First-principles data

When a (110) film of K2CuO2 (about 11 Å thick (on the ordered crystal's own axes), with Co for the outermost Cu) is calculated with HSE06 (remark: doubtful), the CBM depth below vacuum is 2.97 eV.
We ran MACE-MPA-0 (machine-learned potential) on orthorhombic W2VSnS8 (#44) (remark: doubtful: it includes the strain energy of another functional's geometry) and found that its ΔHf is -0.54 eV per atom.
When the (100) surface of Tl2PtCl5Br (I4mm) (6.9 Å film) is calculated with HSE06, the ionization energy is 7.67 eV.
We ran HSE06 on the (110) surface of tetragonal Ni2AgCuIn8 (#89) (9.3 Å thick film) (remark: doubtful: it includes the strain energy of another functional's geometry) and found that its E_surf is 0.62 J m-2.